DFT results

LAK on r²SCAN geometries run on melt-quenched amorphous InGaZnO4 (quench rate 3 K/ps), Ga atom (with a share of the trapped electrons; neighbours O at 1.85, 1.91 and 1.95 Å; nearest metal Ga at 2.37 Å; 1.92 Å from the defect) at an O vacancy (charge 0; the missing O was bonded to 3 Ga; nearest metals Ga at 1.7 Å, Ga at 1.9 Å, Ga at 2.4 Å, Ga at 2.8 Å and Zn at 3.3 Å) (remark: such values missed their lab check; a learned potential made the glass) finished: quadrupole coupling C_Q of ⁷¹Ga = -34.7 MHz, field-gradient asymmetry η = 0.23
r²SCAN-D4//ωB97X-D3(BJ) run on dissociative electron attachment to gas-phase ZrH2Cl2 yielding H⁻ and ZrHCl2 (remark: not checked against measurements) finished: thermochemical threshold energy at 0 K = 2.25 eV
ωB97M-V//PBE0-D3(BJ) run on gas-phase reaction Nb(NtBu)F3 → Nb(NtBu)F2 + F (remark: not checked against measurements) finished: bond dissociation enthalpy at 298 K = 596.7 kJ/mol, Gibbs energy of reaction at 298 K and 1 bar = 550 kJ/mol, Gibbs energy of reaction at 500 K and 1 bar = 519 kJ/mol, Gibbs energy of reaction at 700 K and 1 bar = 488 kJ/mol
LAK on r²SCAN geometries run on In-Ga-O in the amorphous phase (In:Ga at. ratio 3:1), In atom (bonded to 5 O; to 6 O without the defect; 2.04 Å from the defect) at an O vacancy (charge 0; the missing O was bonded to 1 In and 2 Ga; nearest metals Ga at 1.6 Å, Ga at 1.9 Å, In at 2.0 Å, Ga at 3.2 Å and In at 3.2 Å) (remark: such values missed their lab check, which had only other elements; a learned potential made the glass; the sign means little, as η is near 1) finished: quadrupole coupling C_Q of ¹¹⁵In = 59 MHz
r²SCAN+rVV10 run on α-cristobalite SiO2(101) with 4.9 single silanols per nm², surface O atom (bonded to H, and to C of the adsorbate; donating an H bond to O; 0.5 Å above the adsorbate-free surface's top heavy atom) beside reacted HNCO (turned into CH2NO2 (with OH from the slab, on Si)), coverage 0.61 per nm² (remark: other products may be lower) finished: bond length O-H = 0.98 Å, bond length O-C (to the adsorbate) = 1.33 Å, hydrogen-bond length from H to its acceptor (donated to O) = 1.98 Å
LAK on r²SCAN geometries run on a-InGaZnO (In:Ga:Zn = 1:3:6), O atom (neighbours Ga at 1.87 Å (which has 5 O), Zn at 1.94 Å (4 O), Zn at 2.02 Å (5 O), Zn at 2.33 Å (5 O); 2.52 Å from the defect) at interstitial H (charge 0; as H on metal; nearest metals Zn at 1.8 Å, Zn at 1.8 Å, Zn at 2.1 Å, Zn at 2.4 Å and Ga at 3.0 Å) (remark: a learned potential made the glass; the structure isn't a minimum in HSE06; this form is never the stable one in HSE06) finished: net s spin on the atom (in its PAW sphere) = 0.002 electrons, net p spin on the atom (in its PAW sphere) = 0.087 electrons
DD-RSH-CAM run on zinc-blende aluminium phosphide (F-43m), point defect W_i (remark: a lower state may be missing; this method missed its lab check on levels) finished: emission width at 300 K (hole capture at charge 0) = 0.26 eV
r²SCAN+rVV10 run on vacancy-compensated layered hexagonal Al0.67Sc0.33N (buckling fixed at zero, 18.8 cation% Mg, 6.25% of N sites vacant), stress-free, one quasi-random Al23Sc16Mg9N45 cell (remark: the same calculation in HSE06 missed its lab check) finished: calculated band gap (counting any defect levels) = 1.07 eV
HSE06 run on B4C (Cm), interstitial W (remark: a lower state may be missing; spin-orbit coupling matters here, and is left out; less sure for a partly filled d or f shell; the host's gap may be too narrow; this method missed its lab check) finished: transition level above valence band (0/-1) = 2.64 eV, transition level below conduction band (0/-1) = 1.16 eV, transition level above valence band (-1/-2) = 3.13 eV, transition level below conduction band (-1/-2) = 0.66 eV
ωB97M-V//ωB97X-D3(BJ) run on gas-phase dissociation RuCpEt(CO)2⁺ → RuCp(CO)2⁺ + C2H5 (remark: not checked against measurements) finished: dissociation energy at 0 K = 1.38 eV
transition-state theory on ωB97M-V//PBE0-D3(BJ) run on the gas-phase reaction ZrCl3(OMe) → ZrHCl3 + HCHO (remark: not checked against measurements; the saddle lies below the separated products) finished: log10 of the high-pressure rate constant in s⁻¹ (200 °C) = -13.9, log10 of the high-pressure rate constant in s⁻¹ (300 °C) = -9.0, log10 of the high-pressure rate constant in s⁻¹ (400 °C) = -5.6
ωB97X-D3(BJ) run on the gas-phase reaction Ru(C2H5)Cp(CO)2 + SiH(OSiH3)3 → Ru(Si(OSiH3)3)Cp(CO)2 + C2H6, second reactant: a molecular model of a hydride; surface modeled: silica finished: activation entropy at 298 K and 1 bar (from separated reactants, singlet path) = -185.5 J/(mol K), zero-point contribution to the activation enthalpy (from separated reactants, singlet path) = -6.3 kJ/mol
transition-state theory on rev-vdW-DF2//r²SCAN+rVV10 run on bare W(110), reaction MoCl5 → MoCl4* + Cl* at a full inhibitor layer of pyrrole (bound by pyrrole → C4H4N* + ½ H2; 4.7 per nm²), 1.48 nm² cell, gas at 10 Pa (remark: not checked against measurements; each molecule is taken to wait as the bound ion; from a constrained structure, not a true saddle; the adsorbed precursor is ionized, so this holds only at about one per cell; the product can fall back, so it assumes a further step that takes 1 s; the top may be a constrained point on the way into the layer; with estimated vibrations) finished: log10 of the net rate per site in s⁻¹, ignoring competing reactions (250 °C) = -11.4, log10 of the net rate per site in s⁻¹, ignoring competing reactions (400 °C) = -9.2, log10 of the net rate per site in s⁻¹, ignoring competing reactions (550 °C) = -9.6
r²SCAN+rVV10 run on NH2/NH-terminated amorphous Si3N4 (4.3 NH2/nm², 4.3 NH/nm²), Hf(NO3)4 adsorbed on a full inhibitor layer of acetylacetone (enol) (bound by Hacac + NH2* → C5H7O2* + NH3; 3.4 per nm²), 1.16 nm² cell (remark: not checked against measurements; one patch of a glass that a learned potential made; the slab has a lower form) finished: molecular adsorption energy (negative if bound) = -1.66 eV
r²SCAN run on polar orthorhombic (Pca21) ZrO2 with Ni on 3.12% of the cation sites and compensating vacancies on 1.56% of the O sites, stress-free, one quasi-random Zr31NiO63 cell, single domain, axis 1 the long one and 3 along the polarization as counted from fluorite (remark: not checked against measurements) finished: elastic constant C11 = 334 GPa, elastic constant C22 = 371 GPa, elastic constant C33 = 373 GPa, elastic constant C23 = 125 GPa, elastic constant C13 = 101 GPa, elastic constant C12 = 129 GPa
r²SCAN run on twin boundary on the (10-15) plane of WC-structure WC (remark: not checked against measurements; a lower structure may exist) finished: work of separation to the crystal's plain, relaxed faces = 6.75 J/m²
scalar-relativistic r²SCAN run on free pair of neutral krypton and rhenium atoms, lowest electronic state found finished: highest occupied orbital energy (2.4 Å apart) = -4.21 eV, highest occupied orbital energy (2.6 Å apart) = -4.23 eV, highest occupied orbital energy (2.8 Å apart) = -4.33 eV, highest occupied orbital energy (3 Å apart) = -4.45 eV, highest occupied orbital energy (3.25 Å apart) = -4.59 eV, highest occupied orbital energy (3.5 Å apart) = -4.71 eV
HISS run on an O vacancy near the interface of SiO2 on Si(111), 1.0 Å into the amorphous SiO2 from interface 2, at a site bonded to 2 Si (remark: one site in one model; a metastable level in HSE06; not converged with the cell's size; the same calculation in HSE06 missed its lab check) finished: transition level above valence band of Si (+2/+1) = 0.00 eV
r²SCAN+rVV10 run on hydroxylated m-HfO2(001), OH_br density = 7.6 nm⁻² (br = bridging), reaction O-H* + AlMe2Cl → O-AlMeCl* + CH4 (first ligand exchange), 1.06 nm² cell (remark: not checked against measurements) finished: adsorption energy before reaction (negative if bound) = -2.28 eV, reaction energy (from the separated reactants to the separated products) = -3.90 eV, reaction energy (from the separated reactants to the adsorbed products, before desorption) = -4.18 eV, desorption energy of the gaseous product = 0.28 eV
r²SCAN+rVV10 run on Cs adatom on free-standing 1H-WSe2 monolayer with a W monovacancy (remark: not checked against measurements) finished: barrier to pass through the sheet from where it lands (from above) = 5.08 eV, barrier to pass through the sheet from where it lands (from below) = 5.08 eV
r²SCAN + T-matrix and Boltzmann transport run on zinc-blende GeSi (F-43m), interstitial B, ordered model, charge +1, no free-carrier scattering, 1e20 defects/cm³ (remark: this method missed its lab check on dopants that give free carriers; the real, disordered material conducts heat much less well) finished: lattice thermal conductivity at 300 K (with only the defect's force-constant change, as if it had no mass) = 81.4 W/(m K)
HISS run on interstitial Cl in amorphous In-Ga-Zn-O with an In:Ga:Zn atomic ratio of 3:2:1, at a site where it rests at charge -1 as a chloride ion, with Cl bonded to Ga at 2.44 Å, In at 2.55 Å, In at 2.69 Å, Fermi level at the conduction band minimum, against ½Cl2 (remark: a learned potential made the glass; not checked against measurements; one site in one model) finished: formation energy (charge -1) = -0.79 eV
rev-vdW-DF2 run on Ru(dmpd)2 adsorbed on Ru(0001) precovered with 3.8 NH per nm², 1.59 nm² cell, dmpd: 2,4-dimethylpentadienyl finished: shortest bond from adsorbate C to surface Ru = 2.20 Å, shortest bond from adsorbate H to surface Ru = 1.95 Å, C-H bond length within the adsorbate = 1.15 Å, longest C-C bond length within the adsorbate = 1.51 Å, Ru-H bond length within the adsorbate = 2.01 Å, longest Ru-C bond length within the adsorbate = 2.24 Å
B3LYP-D4/C-PCM with no outer waters run on [Zn(C2H4NO2)2(H2O)2](aq), octahedral, singlet, ligand bound by 2 amine N and 2 carboxyl O; ligand, in any protonation state: glycinate finished: highest harmonic wavenumber = 3833 cm-1
HSE06 (partly with r²SCAN force constants) + T-matrix and Boltzmann transport run on cubic boron phosphide, point defect Cu_i, charge +1, no free-carrier scattering, 1e20 defects/cm³ (remark: the same calculation in r2SCAN missed its lab check on dopants that give free carriers) finished: lattice thermal conductivity at 300 K (free paths limited by boundaries to 20 nm) = 29.9 W/(m K), lattice thermal conductivity at 300 K (free paths limited by boundaries to 100 nm) = 71.8 W/(m K), lattice thermal conductivity at 300 K (free paths limited by boundaries to 1000 nm) = 122 W/(m K)
transition-state theory on HSE06-D3(BJ)//r²SCAN+rVV10 run on amorphous Al2O3 with 7.2×10¹⁴ OH/cm², reaction O-H* + Ru(tmm)(CO)3 → O-Ru(CO)3(tmm·H)* (Ru(tmm)(CO)3 = tricarbonyl(trimethylenemethane)ruthenium) at a full inhibitor layer of ethanol (bound by EtOH + OH* → C2H5O* + H2O; 5.4 per nm²), 1.11 nm² cell, gas at 10 Pa (remark: not checked against measurements; from a constrained structure, not a true saddle; one patch of a glass that a learned potential made; the final products' energy is unknown; the slab has a lower form; with estimated vibrations) finished: log10 of the net rate per site in s⁻¹, ignoring competing reactions (150 °C) = -51.6, log10 of the net rate per site in s⁻¹, ignoring competing reactions (250 °C) = -42.1, log10 of the net rate per site in s⁻¹, ignoring competing reactions (350 °C) = -35.6
r²SCAN run on diffusion of the Al vacancy along the Σ5 (210)[001] symmetric tilt grain boundary in CsCl-type NiAl (remark: not checked against measurements) finished: segregation energy from the same defect in bulk NiAl (negative if bound) = -0.36 eV
optB88-vdW//rev-vdW-DF2 run on CH3N(CH2)CH3 on Al-terminated Al3Ta(110) (remark: the same calculation in rev-vdW-DF2 missed its lab check) finished: formation energy (against CH4(g), NH3(g) and H2(g)) = 1.71 eV
HSE06 run on substitutional S at the Mo site in a freestanding 2H-MoS2 monolayer under a tensile biaxial strain of 2% (remark: a charge is only barely stable; such values missed their lab check) finished: transition level above valence band (+1/0) = 0.09 eV, transition level below conduction band (+1/0) = 1.66 eV, transition level relative to the vacuum level (+1/0) = -6.19 eV
r²SCAN+rVV10 run on Al(111)/w-AlN(0001)/Al(111) capacitor in short circuit, 8 cation planes thick, fcc Al strained to fit the film, abrupt single-domain model, polarized from bottom to top, with one N moved from the film's outermost layer into the electrode at the top interface, one per 58 Å², neutral cell (remark: not checked against measurements; an electrode reconstructed) finished: energy to move that N into the electrode = 3.88 eV, number of electrons that the defect gives the bottom electrode's own atoms (Bader) = 0.15, number of electrons that the defect gives the top electrode's own atoms (Bader) = -2.91, Bader charge of the moved N = -2.44 e, depth of the moved N past the electrode's first metal plane = 1.63 Å
PBEsol on rescaled r²SCAN geometries run on cubic molybdenum (Mo) (Im-3m), free-standing wire, 1.71 nm across and running along [110],, 65 atoms per repeat finished: density of states at the Fermi level = 0.682 states/(eV atom)
scalar-relativistic LDA run on an isolated pair of neutral O and P atoms, lowest electronic state found, relative to the separate atoms (remark: not checked against measurements) finished: interaction energy (0.35 Å apart) = 820.9 eV, interaction energy (0.4 Å apart) = 579.8 eV, interaction energy (0.45 Å apart) = 422.5 eV, interaction energy (0.5 Å apart) = 317.1 eV, interaction energy (0.6 Å apart) = 192.9 eV, interaction energy (0.7 Å apart) = 119.7 eV